First-principles data

r²SCAN predicts that the Ta_Si substitution at the CSL Σ5 (310)[001] symmetric tilt boundary in CaF2-structured NiSi$_2$ (0.92 nm² per solute atom) (remark: not checked against measurements; the solute relaxes over 1 Å off that site) has a segregation energy from its most stable form, off the lattice sites beside an empty Si site, in bulk NiSi2 (negative if bound) (most stable site) of -1.14 eV.